First-principles data

At the transition-state theory on r2SCAN+rVV10 level, the reaction [C4H9O3P]H* + Hf(OtBu)4 → [C4H9O3P]Hf(OtBu)3* + tBuOH (Hf(OtBu)4 = tetrakis(tert-butoxo)hafnium) at a full inhibitor layer of butylphosphonic acid (bound by BuPO3H2 + OH* → PC4H10O3* + H2O; 3.3 per nm²), less one molecule per cell, on amorphous HfO2 with 6.7 OH per nm² (1.19 nm² cell, gas at 10 Pa) (remark: not checked against measurements; crowded by its periodic images; one patch of a glass that a learned potential made; with estimated vibrations) shows an Arrhenius Ea of the reaction from the adsorbed state at 250 °C of 0.75 eV, a log10 of the attempt frequency for reaction from the adsorbed state in s⁻¹ at 250 °C of 10.7 and a log10 of the rate constant from the adsorbed state in s⁻¹ at 250 °C of 3.5.
At the transition-state theory on rev-vdW-DF2//r2SCAN+rVV10 level, the reaction Ru(tmm)(CO)3 → Ru(tmm)(CO)2* + CO (Ru(tmm)(CO)3 = tricarbonyl(trimethylenemethane)ruthenium) at a full inhibitor layer of (dimethylamino)dimethyl(3,3,3-trifluoropropyl)silane (bound by SiMe2(C2H4CF3)(NMe2) + H* → SiC5H10F3* + C2H7N; 0.7 per nm²) on SiOCH model surface of methylated a-SiO₂ (2.8 Si-CH₃/nm², 1.4 OH/nm²) (1.45 nm² periodic slab, gas held at 10 Pa) (remark: not checked against measurements; one patch of a glass that a learned potential made; the slab may have a lower form; with estimated vibrations) shows an Arrhenius Ea of the reaction from the adsorbed state at 250 °C of 1.95 eV, a log10 of the rate constant from the adsorbed state in s⁻¹ at 250 °C of -5.7, a base-10 logarithm of the reverse rate coefficient in s⁻¹ at 250 °C of 12.7 and a log10 of the reactive sticking coefficient at 250 °C of -19.4.
According to transition-state theory on r2SCAN+rVV10, the reaction Ru(C6H6)(chd) → C12H13Ru* + H* (by C-H scission; Ru(C6H6)(chd) = (benzene)(1,3-cyclohexadiene)ruthenium) at a full inhibitor layer of bis(dimethylamino)dimethylsilane (bound by SiMe2(NMe2)2 → SiC6H17N2* + ½ H2; 1.9 per nm²) on pristine Ru(0001) (1.57 nm² periodic slab, gas held at 10 Pa) (remark: not checked against measurements; an unconfirmed saddle; the inhibitors move aside, over an unknown barrier; with estimated vibrations) has an Arrhenius Ea of the reaction from the adsorbed state at 250 °C of 0.68 eV, a log10 of the attempt frequency for reaction from the adsorbed state in s⁻¹ at 250 °C of 12.9, a log10 of the rate constant from the adsorbed state in s⁻¹ at 250 °C of 6.3, a base-10 logarithm of the reverse rate coefficient in s⁻¹ at 250 °C of 5.2 and a log10 of the reactive sticking coefficient at 250 °C of -5.1.
At the transition-state theory on rev-vdW-DF2//r2SCAN+rVV10 level, the reaction HfCl4 → HfCl3* + Cl* at a full inhibitor layer of acetylacetone (enol) (bound by Hacac → C5H7O2* + ½ H2; 3.3 per nm²), less one molecule per cell, on pristine Mo(110) (1.54 nm² periodic slab, gas held at 10 Pa) (remark: not checked against measurements; with estimated vibrations) shows an Arrhenius Ea of the reaction from the adsorbed state at 250 °C of 0.14 eV, a log10 of the rate constant from the adsorbed state in s⁻¹ at 250 °C of 11.7, a base-10 logarithm of the reverse rate coefficient in s⁻¹ at 250 °C of 10.7 and a log10 of the forward rate per site in s⁻¹ at 250 °C, ignoring the reverse reaction of 4.1.
At the transition-state theory on r2SCAN+rVV10 level, the reaction O-H* + MoO2Br2 → O-MoO2Br* + HBr on amorphous Ta₂O₅ with 4.7 OH/nm² (1.27 nm² periodic slab, gas held at 10 Pa) (remark: this method missed its lab check on sticking probabilities; a lower path may exist; includes a surface proton's move; one patch of a glass that a learned potential made; the slab has a lower form; with estimated vibrations) shows an Arrhenius Ea of the reaction from the adsorbed state at 250 °C of 0.60 eV, a log10 of the attempt frequency for reaction from the adsorbed state in s⁻¹ at 250 °C of 13.5 and a log10 of the rate constant from the adsorbed state in s⁻¹ at 250 °C of 7.7.
According to transition-state theory on r2SCAN+rVV10, the reaction O-H* + Hf(NMe2)4 → O-Hf(NMe2)3* + HNMe2 (Hf(NMe2)4 = tetrakis(dimethylamido)hafnium) at a full inhibitor layer of acetic acid (bound by AcOH + OH* → C2H3O2* + H2O; 5.4 per nm²) on amorphous Al₂O₃ with 7.2 OH/nm² (1.11 nm² periodic slab, gas held at 10 Pa) (remark: not checked against measurements; one patch of a glass that a learned potential made; the reference layer relaxed to a lower form; the slab has a lower form; with estimated vibrations) has an Arrhenius Ea of the reaction from the adsorbed state at 250 °C of 2.08 eV, a log10 of the attempt frequency for reaction from the adsorbed state in s⁻¹ at 250 °C of 13.1, a log10 of the rate constant from the adsorbed state in s⁻¹ at 250 °C of -6.9 and a log10 of the reactive sticking coefficient at 250 °C of -20.6.
At the transition-state theory on rev-vdW-DF2//r2SCAN+rVV10 level, the reaction [C4H9O3P]H* + Hf(NMe2)4 → [C4H9O3P]Hf(NMe2)3* + HNMe2 (Hf(NMe2)4 = tetrakis(dimethylamido)hafnium) at a full inhibitor layer of butylphosphonic acid (bound by BuPO3H2 → PC4H10O3* + ½ H2; 5.6 per nm²) on bare TiN(100) (1.78 nm² cell, gas at 10 Pa) (remark: not checked against measurements; from a constrained structure, not a true saddle; its electronic state is in doubt; with estimated vibrations) shows an Arrhenius Ea of the reaction from the adsorbed state at 250 °C of 6.89 eV and a log10 of the rate constant from the adsorbed state in s⁻¹ at 250 °C of -58.6.
At the transition-state theory on r2SCAN+rVV10 level, the reaction [C2H3O2]* + HfCpCl3 → Cl* + [C2H3O2]Hf(C5H5)Cl2 (HfCpCl3 = trichloro(cyclopentadienyl)hafnium) at a full inhibitor layer of acetic acid (bound by AcOH + NH2* → C2H3O2* + NH3; 4.3 per nm²) on amorphous Si3N4 with 4.3 NH2 and 4.3 NH per nm² (1.16 nm² cell, gas at 10 Pa) (remark: not checked against measurements; from a constrained structure, not a true saddle; its edge-sharing tetrahedra may be unusually reactive; one patch of a glass that a learned potential made; the slab has a lower form; the true top may be higher; with estimated vibrations) shows an Arrhenius Ea of the reaction from the adsorbed state at 250 °C of 1.44 eV, a log10 of the attempt frequency for reaction from the adsorbed state in s⁻¹ at 250 °C of 13.1, a log10 of the rate constant from the adsorbed state in s⁻¹ at 250 °C of -0.7 and a log10 of the reactive sticking coefficient at 250 °C of -12.0.
At the transition-state theory on rev-vdW-DF2//r2SCAN+rVV10 level, the reaction Hf(NMe2)4 → C8H23HfN4* + H* (by C-H scission; Hf(NMe2)4 = tetrakis(dimethylamido)hafnium) at a full inhibitor layer of trimethoxy(propyl)silane (bound by Si(nPr)(OMe)3 → SiC5H13O2* + CH2O* + ½ H2; 2.0 per nm²), less one molecule per cell, on pristine W(110) (1.48 nm² periodic slab, gas held at 10 Pa) (remark: not checked against measurements; the reference layer relaxed to a lower form; with estimated vibrations) shows an Arrhenius Ea of the reaction from the adsorbed state at 250 °C of 0.38 eV, a log10 of the rate constant from the adsorbed state in s⁻¹ at 250 °C of 9.4, a base-10 logarithm of the reverse rate coefficient in s⁻¹ at 250 °C of 0.2 and a log10 of the reactive sticking coefficient at 250 °C of 0.0.
At the transition-state theory on r2SCAN+rVV10 level, the reaction Hf(NMe2)4 → C8H23HfN4* + H* (by C-H scission; Hf(NMe2)4 = tetrakis(dimethylamido)hafnium) at a full inhibitor layer of (dimethylamino)trimethylsilane (bound by SiMe3(NMe2) → SiC5H14N* + ½ H2; 2.0 per nm²) on pristine Co(0001) (1.47 nm² periodic slab, gas held at 10 Pa) (remark: not checked against measurements; an unconfirmed saddle; the inhibitors move aside, over an unknown barrier; with estimated vibrations) shows an Arrhenius Ea of the reaction from the adsorbed state at 250 °C of 1.00 eV, a log10 of the attempt frequency for reaction from the adsorbed state in s⁻¹ at 250 °C of 9.9, a log10 of the rate constant from the adsorbed state in s⁻¹ at 250 °C of 0.3, a base-10 logarithm of the reverse rate coefficient in s⁻¹ at 250 °C of 8.5 and a log10 of the reactive sticking coefficient at 250 °C of -11.4.
According to transition-state theory on ωB97M-V//r2SCAN+rVV10, the reaction O-H* + MoO2Cl2 → O-MoO2Cl* + HCl at a full inhibitor layer of ethanol (bound by EtOH + OH* → C2H5O* + H2O; 3.4 per nm²) on amorphous WO₃ with 4.1 × 10¹⁴ OH/cm² (model of W native oxide) (1.46 nm² periodic slab, gas held at 10 Pa) (remark: not checked against measurements; one patch of a glass that a learned potential made; with estimated vibrations) has an Arrhenius Ea of the reaction from the adsorbed state at 400 °C of 1.15 eV, a log10 of the rate constant from the adsorbed state in s⁻¹ at 400 °C of 4.6, a base-10 logarithm of the reverse rate coefficient in s⁻¹ at 400 °C of 10.1 and a log10 of the reactive sticking coefficient at 400 °C of -6.8.
According to transition-state theory on r2SCAN+rVV10, the reaction GeCl4 → GeCl3* + Cl* (opening one of the surface's Si-Si bonds) on silicon (100) surface, 2×1 dimer reconstruction, with one chlorine atom on each dimer atom (1.18 nm² periodic slab, gas held at 10 Pa) (remark: this method missed its lab check on sticking probabilities; a higher saddle may lie on the way; its electronic state is in doubt; the saddle covers only part of the step) has an Arrhenius Ea of the reaction from the adsorbed state at 250 °C of 2.18 eV, a log10 of the attempt frequency for reaction from the adsorbed state in s⁻¹ at 250 °C of 12.2, a log10 of the rate constant from the adsorbed state in s⁻¹ at 250 °C of -8.7, a base-10 logarithm of the reverse rate coefficient in s⁻¹ at 250 °C of 6.9 and a log10 of the forward rate per site in s⁻¹ at 250 °C, ignoring the reverse reaction of -18.6.